Computed values

At the r2SCAN+U+rVV10 level, MnSn5Cl12 [C2/m] shows an atomic volume of 28.2 Å^3/atom.
According to r2SCAN+rVV10, monoclinic Br4CaPu [C2/m, #12] has an atomic volume of 33.1 Å^3/atom.